Simulation summary

Formula & Space group & System & Method & Remark & Result \\
\hline
(11-20) Ti4AlSnC2 surface & P-6m2 & thickness t = 7.7 Å & PBEsol & - & D(E) averaged from about 0.2 eV below to about 0.2 eV above E_F 0.674 states/eV per atom \\
Cd2SSe & Pmm2 & Hg substituting for Cd (site 5 of 6), 1 in 16 & optB88-vdW & doubtful: it includes the strain energy of another functional's geometry & ΔE_sub 1.05 eV \\